Calculated properties

free-standing (112) slab of tetragonal (P42/nmc) Hf0.5Zr0.5O2 with 8 cation layers, indexed on a 3.6 × 3.6 × 5.2 Å cell, Hf and Zr in alternate planes, 1×2 cell, bare; one-shot HSE06 on r2SCAN+rVV10 orbitals and geometries (remark: not checked against measurements; the film left that phase as it relaxed, and what it became depends on the search; the k-mesh can miss a band edge); ionisation energy (mean of both faces) 6.58 eV; electron affinity (mean of both faces) 1.37 eV; computed band gap (counting any surface states) 5.2 eV
polar o-phase (Pca21) HfO2 (111) film with 2 layers of metal ions and vacuum on both sides, polar axis c, 1×2 cell, with 1 × (O²⁻ added on the positive face and O²⁻ taken off on the negative face) per 90 Å² cell, faces named by its polarization as cut; one-shot HSE06 on r2SCAN+rVV10 orbitals and geometries (remark: not checked against measurements; the film left that phase as it relaxed, and what it became depends on the search; the k-mesh can miss a band edge); ionisation energy (polarization's positive face) 7.51 eV; ionisation energy (polarization's negative face) 8.00 eV; electron affinity (polarization's positive face) 1.89 eV; electron affinity (polarization's negative face) 2.38 eV; computed band gap (counting any surface states) 5.6 eV
polar o-phase (Pca21) ZrO2 (111) film with 3 layers of metal ions and vacuum on both sides, polar axis c, 1×2 cell, with 1 × (O²⁻ added on the positive face and O²⁻ taken off on the negative face) per 92 Å² cell; HSE06 on r2SCAN+rVV10 geometries (remark: not checked against measurements; the k-mesh can miss a band edge); ionisation energy (polarization's positive face) 7.66 eV; ionisation energy (polarization's negative face) 7.50 eV; electron affinity (polarization's positive face) 2.44 eV; electron affinity (polarization's negative face) 2.29 eV; computed band gap (counting any surface states) 5.2 eV